## wurtzite ZnO with cerium substituted on 2.08% of cation sites and a compensating cation-vacancy concentration of 2.08% of cation sites, fully relaxed, single Zn46CeO48 SQS
r2SCAN meta-GGA results
remark: not checked against measurements
a-axis lattice constant: 3.231 Å
c-axis lattice constant: 5.236 Å

## layered hexagonal phase of ZnO with a beryllium cation fraction of 25%, constrained to stay flat, lattice-matched in plane to wurtzite (0001), biaxially strained by -1%, one SQS supercell (Zn36Be12O48)
DFT-LDA results
remark: not checked against measurements
a-axis lattice constant: 3.024 Å
c-axis lattice constant: 5.149 Å

## zincblende Al0.75Sc0.25N with 4.17% of the cations replaced by Ca and 4.17% of the anions by O, fully relaxed, single Al34Sc12Ca2N46O2 SQS
r2SCAN meta-GGA results
remark: not checked against measurements
a-axis lattice constant: 4.526 Å

## layered hexagonal phase of AlN containing zinc at 8.33% and zirconium at 8.33% of the cation sites, constrained to stay flat, lattice-matched in plane to wurtzite (0001), biaxially strained by -3%, one SQS supercell (Al40Zn4Zr4N48)
DFT-LDA results
remark: not checked against measurements
a-axis lattice constant: 3.052 Å
c-axis lattice constant: 4.708 Å

## rock salt ZnO with Na on 4.17% of the cation sites and Al on 4.17% of the cation sites, stress-free, one quasi-random Zn44Na2Al2O48 cell
r2SCAN meta-GGA results
remark: not checked against measurements
a-axis lattice constant: 4.266 Å

## anatase TiO2 with 1 Sc for Ti and 1 interstitial Li in 16 formula units, lowest arrangement found, stress-free, space group Pmm2, the ideal anatase cell's axes a ≤ b
DFT (PBEsol) results
remark: not checked against measurements
a-axis lattice constant: 3.794 Å
unit cell parameter b: 3.808 Å
c lattice parameter: 9.528 Å
V/f.u.: 34.42 Å3

## In+Y co-substituted rocksalt AlN (cation-site fractions: 4.17% In, 4.17% Y), fully relaxed, single Al44In2Y2N48 SQS
DFT-LDA results
remark: not checked against measurements
a-axis lattice constant: 4.090 Å

## layered hexagonal (held flat) AlN with Ca on 16.7% of the cation sites and Hf on 16.7% of the cation sites, clamped to the wurtzite phase's (0001) plane at +1% biaxial strain, one quasi-random Al32Ca8Hf8N48 cell
DFT (PBEsol) results
remark: not checked against measurements
a-axis lattice constant: 3.336 Å
c-axis lattice constant: 4.564 Å

## zinc blende AlN with Ti on 8.33% of the cation sites and C on 8.33% of the anion sites, stress-free, one quasi-random Al44Ti4C4N44 cell
DFT-LDA results
remark: not checked against measurements
a-axis lattice constant: 4.373 Å

## HfO2:Tm (Pca2₁, 6.25% cation-site substitution, 1.56% of O sites vacant for charge balance), fully relaxed, single Hf30Tm2O63 SQS
DFT-LDA results
remark: not checked against measurements
a-axis lattice constant: 5.191 Å
b-axis lattice parameter: 4.990 Å
c-axis lattice constant: 5.023 Å

## perovskite CaTiO3 with 2 K for Ca and 2 Ta for Ti in 8 formula units, one quasi-random cell, stress-free, space group Cc, pseudocubic axes a ≤ b ≤ c
DFT-LDA results
remark: not checked against measurements
a-axis lattice constant: 3.819 Å
unit cell parameter b: 3.819 Å
c lattice parameter: 3.833 Å
V/f.u.: 55.92 Å3